Computed values

| Crystal | Symmetry | System | Method | Remark | Result | expt. |
|---|---|---|---|---|---|---|
| titanium chromium molybdenum carbide Ti2CrMoC4 | P-1, no. 2 | neutral vacant Ti site (Va(Ti)), 32-atom cell | PBEsol+DMFT | - | highest long-lived on-site d-electron moment in the paramagnetic (PM) phase 0.804 Bohr magnetons; instantaneous d-shell moment (maximum over sites) 2.055 Bohr magnetons | - |
| AgInSn3 intermetallic | C2/m, no. 12 | - | SevenNet-0 (machine-learned potential) | - | E_f -0.01 eV per atom | - |
| TiV2Pt9 intermetallic | P4/mmm, no. 123 | - | r2SCAN | - | unit-cell edge length a 3.908 Å; lattice parameter c 11.73 Å | - |
| K4FeOsRu2O12 | R3m | - | GAM | - | maximum local spin moment 3.816 Bohr magnetons | - |
| Zr2Ni3Ir intermetallic | R-3m, no. 166 | - | mBEEF | - | atomic volume 14.2 Å³ per atom | - |
| CaCrP2O7 | P-1 | neutral O vacancy (site 2 of 7), 44-atom cell | LDA | not the ground state | total spin moment ms of the cell 16 Bohr magnetons; maximum local spin moment 3.982 Bohr magnetons | - |
| barium silver phosphide BaAg6P2 | P4/mmm, no. 123 | K substituting for Ba (K(Ba)), 1 in 4 | r2SCAN | - | electronic DOS in a window of about ±0.4 eV centered on the Fermi energy 0.291 states/eV per atom | - |
| InGaAs2 | I-42d | (110) surface, 12.5 Å film | HSE06 | - | calculated lowest direct band-gap energy E_dir 1.406 eV | Ga0.5In0.5As (alloy, F-43m): band gap = 0.72 eV (polycrystal, 300 K, direct, n = 5e16 to 2.5e18 cm-3, photoconductivity) |
| Sr2MgAg3Al4 intermetallic | P-4m2, no. 115 | - | PBEsol | - | electronic DOS in a window of about ±0.4 eV centered on the Fermi energy 0.532 states/eV per atom | - |
| Y4Bi3 intermetallic | I-43d, no. 220 | Sn substituting for Bi (Sn(Bi)), 1 in 12 | optB88-vdW | - | electronic DOS in a window of about ±0.4 eV centered on the Fermi energy 0.922 states/eV per atom | - |
| Nb4TaIr11 intermetallic | Ama2, no. 40 | far pair | r2SCAN | - | d_min(Ta–Ta) 4.815 Å | - |
| B2 CoGa | Pm-3m, no. 221 | Sc substituting for Co (Sc(Co)), 1 in 16 | PBEsol | - | unit-cell edge length a 2.872 Å; average bond length at the dopant site (8 nearest neighbors) 2.624 Å; change in average atomic volume 3.388 % | - |